dissociation of CrO$_{3}$ into CrO$_{2}$ and O in the gas phase
functional: CCSD(T)//ωB97X-D3(BJ)
remark: not checked against measurements; some of this molecule's thresholds have a large triples correction
energy required to break the bond at T = 0 K: 4.88 eV

Ta(NMe2)5 adsorbed on fluorinated monoclinic HfO2(-111), with 18.3 F per nm², not dissociated, surface concentration 0.76E14 cm-2
functional: ωB97M-V//r2SCAN+rVV10
remark: not checked against measurements; the surface is metastable, as it has a lower form; a bond of the surface opens
adsorption energy, defined as E(adsorbate/surface) − E(surface) − E(free adsorbate): -2.00 eV

TiN(001)/m-HfO$_{2}$(010)/TiN(001) stack with 7.5 extra O atoms per nm², O atom (bonded to 4 Ti at 2.00 to 2.31 Å; 0.3 Å from the defect's centre; 0.3 Å into the electrode from the electrode's outer plane) at an N vacancy (in the electrode's outer plane) in a stack
functional: LAK ΔSCF on r2SCAN geometries
remark: atoms' shifts narrowly missed their lab check; one small model of the interface; includes a wider rearrangement of the stack; atoms move off their sites; the shift's zero is unsure by a few tenths of an eV; includes this model's interface dipole
oxygen 1s core-electron binding energy relative to its average between 3 and 5.5 Å from the metal in defect-free monoclinic HfO$_{2}$(010): -0.41 eV

orthorhombic NiZrH in Cmcm, geometry optimized at the r²SCAN level, axis convention a < c < b
functional: r2SCAN + Boltzmann transport with a constant mean free path
remark: this method missed its lab check; the bands' parts of the mean Hall coefficient nearly cancel, so unequal scattering could change even its sign; so anisotropic that a polycrystal's value can lie far from the mean
295 K ordinary Hall coeff. (low field, B along a, − for electrons, + for holes): -0.336 ×10⁻¹⁰ m³/C
ordinary Hall effect (OHE) coefficient in a weak b-axis magnetic field at 295 K (negative for electrons): 0.293 ×10⁻¹⁰ m³/C
R$_{H}$ (ordinary, B → 0, B ∥ c, T = 295 K, negative if electron-like): 1.94 ×10⁻¹⁰ m³/C
direction-averaged initial slope dρ_H/dB of the ordinary Hall resistivity at 295 K (negative if electron-like): 0.632 ×10⁻¹⁰ m³/C

low-density a-InGaZnO$_{4}$ (ρ = 4.75 g/cm³), Zn atom (bonded to 4 O; 3.43 Å from the defect) at interstitial H (charge -1; as H on metal; nearest metals Ga at 1.6 Å, Zn at 2.1 Å, Ga at 3.2 Å, Zn at 3.4 Å and In at 3.7 Å)
functional: HSE06 on r2SCAN geometries
remark: such values missed their lab check; a learned potential made the glass; usually not the lowest form at this charge; the sign means little, as η is near 1
⁶⁷Zn quadrupolar coupling constant C_Q: 19.8 MHz

ScF$_{3}$(100) slab at its fivefold-coordinated site, ligand transfer F* + SiCl2(CH3)2 → Cl* + SiFCl(CH3)2, which hands Cl to a top Sc atom (originally bonded to 5 F), surface unit cell of 1.62 nm²
functional: RPBE//r2SCAN+rVV10
remark: not checked against measurements
adsorption energy of the unreacted molecule (negative = exothermic): 0.05 eV
reaction energy from the separated reactants to the separated products: -0.09 eV
ΔE from separated reactants to adsorbed products, prior to desorption: -0.07 eV
energy to desorb the gaseous product: -0.02 eV

bare Ru(0001) slab, reaction Mo(MeCp)(CO)2(NO) → Mo(MeCp)(CO)(NO)* + CO* (Mo(MeCp)(CO)2(NO) = dicarbonyl(methylcyclopentadienyl)(nitrosyl)molybdenum), 1.01 nm² slab cell, gas phase at 10 Pa
functional: transition-state theory on r2SCAN+rVV10
remark: this method missed its lab check on sticking probabilities; a structure isn't fully relaxed
E$_{a}$(from adsorbed state, 250 °C) in the Arrhenius rate law: 0.51 eV
log10 of the attempt frequency for reaction from the adsorbed state in s⁻¹ at 250 °C: 13.6
common logarithm of the forward reaction rate coefficient (per second, from the adsorbed state) at 250 °C: 8.7
lg(k$_{rev}$/s⁻¹), T = 250 °C: 3.1
log10 of the reactive sticking coefficient at 250 °C: 0.0

reaction Sc(CH3CH(CH2)CH3)I2* → Sc(CH3C(CH2)CH3)I2* + H* on Al/Sc-terminated Al3Sc(111)
functional: rev-vdW-DF2
remark: the barrier may be too low, as DFT didn't follow the whole path
r(C···H) of the scissile bond in the transition structure: 1.69 Å
ν‡ (magnitude of the imaginary frequency, fixed slab): 648 cm-1
net Bader charge of the adsorbate at the transition state: -0.54 e
zero-point energy contribution to the forward activation barrier: -0.15 eV

zincite (ZnO), phosphorus substituting for zinc, defects of charge +3 at 1 × 10²⁰ cm⁻³, no scattering by free electrons or holes
functional: r2SCAN + T-matrix and Boltzmann transport
remark: this method missed its lab check on dopants that give free carriers; the defect's scattering is probably a little low; the longest shear waves are probably too slow
avg. phonon-defect relaxation rate 1/τ$_{def}$ (f = 0.5 THz): 0.079 ns⁻¹
avg. phonon-defect relaxation rate 1/τ$_{def}$ (f = 1 THz): 1.1 ns⁻¹

interstitial H in a non-crystalline In-Ga-Zn mixed oxide (In:Ga:Zn = 1:4:1 by moles of metal), sample average
functional: r2SCAN + transition-state theory
remark: a learned potential made the glass; the activation energy is too high, to judge by measurements
base-10 logarithm of the defect diffusivity in cm²/s at 100 °C in the +1 charge state: -19.8
base-10 logarithm of the defect diffusivity in cm²/s at 200 °C in the +1 charge state: -15.9
base-10 logarithm of the defect diffusivity in cm²/s at 300 °C in the +1 charge state: -13.3
base-10 logarithm of the defect diffusivity in cm²/s at 400 °C in the +1 charge state: -11.5

surface decomposition of Si$_{3}$H$_{8}$* to SiH$_{3}$SiH$_{2}$SiH$_{2}$* + H* on the Si termination of tetragonal-phase MoSi$_{2}$(112)
functional: optB88-vdW//rev-vdW-DF2
remark: the same calculation in rev-vdW-DF2 missed its lab check
forward activation barrier from the adsorbed reactant: 0.39 eV
energy of the activated complex relative to the reactant in the gas phase: -0.25 eV

gaseous CF3CF=CH2, name: 2,3,3,3-tetrafluoropropene
functional: PBE0-D3(BJ)//ωB97X-D3(BJ)
ionisation energy (vertical): 11.05 eV
adiabatic ionisation energy: 10.57 eV

[Ti(C$_{2}$O$_{4}$)(OH)$_{2}$(H$_{2}$O)$_{2}$] in water, distorted octahedral, singlet, ligand bound by 2 carboxyl O; ligand, in any protonation state: oxalate
functional: ωB97M-V/SMD//B3LYP-D4 with no outer waters
IAO partial charge of Ti: 1.50 e
intrinsic atomic orbital charge on the oxalate ligand: -1.29 e
IAO group charge averaged over the water ligands: 0.19 e
mean IAO charge of the hydroxo ligands: -0.30 e
most positive H atomic charge (IAO): 0.449 e

3-atom rhodium nucleus on the clean TiC(100) surface, without surface reaction
functional: GGA-PBEsol
remark: the same calculation in r2SCAN+rVV10 missed its lab check; rests on an intact structure that is metastable against reacting with the surface
energy of the heaped or upright form less the flat-lying form: 2.04 eV

diamond cubic Si, substitutional iridium atom, charge 0, spin 1/2, about C3v symmetry, nucleus: Si with 4 Si at 2.35 to 2.36 Å, 6.01 Å from the atom with the most spin, mean of 3 alike
functional: PBEsol on HSE06 geometries
remark: the isotropic part lacks core polarization
²⁹Si isotropic hf coupling (A$_{xx}$ + A$_{yy}$ + A$_{zz}$)/3: -22.8 MHz
silicon-29 dipolar hyperfine coupling constant (A∥ − A$_{iso}$)/2: -1.88 MHz

amorphous In-Ga-Zn oxide (In:Ga:Zn = 10:1:1), In atom (bonded to 5 O and 1 H; to 6 O without the defect; 2.19 Å from the defect) at interstitial H (charge -1; as H on metal; nearest metals In at 1.9 Å, In at 2.2 Å, In at 2.6 Å, In at 3.2 Å and In at 3.3 Å)
functional: r²SCAN
remark: not checked against measurements; a learned potential made the glass; usually not the lowest form at this charge; without the cell's charged background, about 0.2 eV higher per unit of positive charge; with the core hole its sign may differ
initial-state In 1s core-level binding energy shift relative to the In average in the defect-free film: -0.11 eV
In 1s BE shift (initial state only, same atom, defective minus pristine): -0.10 eV

cubic BN, magnesium substituting for boron, atoms exchanged with reservoirs of the pure elements
functional: rev-vdW-DF2 with HSE06 band edges
remark: not converged with the cell's size; not checked against measurements
defect formation energy at mid-gap: 5.33 eV
energetically most favorable charge state, Fermi level halfway between VBM and CBM: -1 e

Si$_{4}$O$_{5}$N$_{2}$ film on the Si(001) substrate, Si atom (bonded to 4 Si at 2.36 to 2.47 Å; 1.9 Å from the defect's centre; 5.9 Å into the Si from the interface) at a Si vacancy (charge -1; spin moment 1 μB; 5.1 Å into the Si from the interface) in a stack
functional: PBEsol ΔSCF on HSE06 geometries
remark: atoms' shifts narrowly missed their lab check; one small model of the interface; atoms move off their sites; the defect has rebonded away from its first site; the frozen core made Si's shifts 12% too large in test molecules
initial-state part of ΔE$_{B}$(Si 2p) w.r.t. the mean E$_{B}$ of interior sites in the Si with the defect absent: -0.12 eV
Si 2p XPS shift, screening part (ref. average peak position inside defect-free silicon): -0.15 eV

amorphous multicomponent oxide with In, Ga and Zn cations in a mole ratio of 2:2:1, metal with a share of the trapped electrons at interstitial H (charge -1; with two electrons trapped on metals)
functional: r²SCAN
remark: such values missed their lab check; a learned potential made the glass; some sites may ionize in a larger cell; some sites aren't minima in HSE06; some sites include a lasting rearrangement of the glass; most sites are probably less stable than at charge +1
maximum absolute ⁷¹Ga quadrupolar coupling constant C_Q among 10 sites where that atom is Ga: 33.5 MHz
1σ spread in the absolute ⁷¹Ga quadrupole coupling constant C_Q across 10 sites where the atom is Ga: 6.3 MHz

α-quartz SiO$_{2}$ in P3$_{2}$21, boron substituting for silicon next to germanium substituting for silicon, charge -1, atom: Ge with 4 O at 1.71 to 1.76 Å, part of the defect
functional: r²SCAN
net Bader charge on Ge in the ground state: 2.56 e

cubic MgO in Fm-3m, iron substituting for magnesium, energetically preferred configuration in each charge state
functional: HSE
remark: not checked against measurements
defect relaxation volume in charge state +1 at E$_{F}$ = E$_{VBM}$: 0.5 Å3
relaxation volume for q = +1, E$_{F}$ at the CBM: 10.8 Å3

the aqueous oxidation of the Ge-H bond of GeH(SiH3)(OH)-H (a cluster model of SiGe) by H2O2, 3 further explicit waters, etchant at 1 mol/L, one-step oxidation
functional: PBE0-D3(BJ)/SMD//B3LYP-D4
remark: this method missed its lab check; B3LYP-D4 and ωB97M-V disagree, so the saddle may be misplaced; ωB97M-V's barriers for Ge and SiGe are far above those from measured etch rates
Δ‡G at 25 °C (greatest increase from the reactants or any preceding local minimum): 126.4 kJ/mol
common logarithm of the transition-state theory (TST) rate per bond per second in 1 molar etchant at 25 °C: -9.4

sphalerite ZnSe, fluorine substituting for selenium, atoms exchanged with reservoirs of the pure elements
functional: r2SCAN with HSE06 band edges
remark: not checked against measurements
defect formation energy at mid-gap: -1.11 eV
energetically most favorable charge state, Fermi level halfway between VBM and CBM: 1 e

gas-phase dissociation 2-C4F6⁺ → CF3CCCF2 + F⁺, parent molecule: hexafluoro-2-butyne
functional: ωB97M-V//ωB97X-D3(BJ)
remark: not checked against measurements
reaction energy for dissociation at 0 K: 10.30 eV

amorphous multicomponent oxide with In, Ga and Zn cations in a mole ratio of 1:1:4, Zn atom (bonded to 4 O; 3.82 Å from the defect) at an O vacancy holding two H (charge 0; as two H on metals; the missing O was bonded to 4 Zn; nearest metals Zn at 1.9 Å, Zn at 2.0 Å, Zn at 2.1 Å, Zn at 2.1 Å and Zn at 3.7 Å)
functional: HSE06 on r2SCAN geometries
remark: such values missed their lab check; a learned potential made the glass; includes a lasting rearrangement of the glass
⁶⁷Zn quadrupolar coupling constant C_Q: 26.1 MHz

wz-ZnO:Na,Y with 4.17% Na and 4.17% Y as percentages of all cation sites, fully relaxed, single Zn$_{44}$Na$_{2}$Y$_{2}$O$_{48}$ SQS
functional: r2SCAN+rVV10
CN_eff(O): 3.9
average length of bonds to O: 1.978 Å

interstitial N$_{2}$ in amorphous InGaZnO_x (In:Ga:Zn = 3:1:2), site: beside a void, form at q = 0: N$_{2}$ molecule, metal bonds: Zn at 2.27 Å on the first N, none on the second N, E$_{C}$ − E$_{F}$ = 0 eV, reference: N$_{2}$(g)
functional: DD-PBE0
remark: a learned potential made the glass; not checked against measurements; without dispersion; one site in one model
defect formation energy E^f[X^q] for q = 0: 1.37 eV

Si0.5Ge0.5(100), with OH on each dimer's Si and H on its Ge, on alternate sides of the row, (dimethylamino)trimethylsilane adsorbed, 1.22 nm² surface unit cell
functional: transition-state theory on optB88-vdW//r2SCAN+rVV10
remark: not checked against measurements; one random arrangement of the alloy
activation energy for molecular desorption from the Arrhenius equation at 250 °C: 0.89 eV
log10 of the rate coefficient for molecular desorption in s⁻¹ at 150 °C: 7.3
log10 of the rate coefficient for molecular desorption in s⁻¹ at 250 °C: 9.4
log10 of the rate coefficient for molecular desorption in s⁻¹ at 350 °C: 10.8
log10 of the rate coefficient for molecular desorption in s⁻¹ at 450 °C: 11.7

otherwise hydrogen-terminated Ge(001) 2x1 surface, reaction SiH3Cl(g) → SiH3* + Cl* (dissociative adsorption) at the two atoms of one dimer (bare Ge and bare Ge), surface cell area 2.56 nm²
functional: r2SCAN+rVV10
zero-point correction to E$_{a}$ from the adsorbed state: -0.02 eV
ZPE contribution to the saddle-point energy relative to the separated reactants: 0.01 eV
zero-point energy correction to the adsorption energy before reaction: 0.02 eV
zero-point energy correction to the reaction energy from the separated reactants to the product: 0.00 eV

initially bare Al(111), after adsorbing 7.3 Cl per nm², 0.83 nm² cell
functional: r2SCAN+rVV10
remark: a rebuilt layer, which a real surface needn't reach; from a provisional projection
average ICOHP of the Cl-Al bonds for added Cl coordinated to 2 Al: -3.93 eV
mean BO(Cl–Al) by ICOBI, added Cl bonded to 2 Al: 0.49

one H atom captured in an O vacancy in a-InGaZnO_x (In:Ga:Zn = 5:1:6), charge -1, with H bonded to In at 1.82 Å, Zn at 2.17 Å, In at 2.42 Å, and 2.40 Å from the nearest O
functional: r²SCAN
remark: a learned potential made the glass; this method's wavenumbers just missed their lab check
highest harmonic wavenumber of H: 1455 cm-1
net Bader charge of H: -0.43 e

rhombohedral Ir$_{3}$CaSi$_{7}$ in R-3c
functional: r²SCAN
hexagonal lattice constant a: 7.603 Å
c (hexagonal axes): 19.997 Å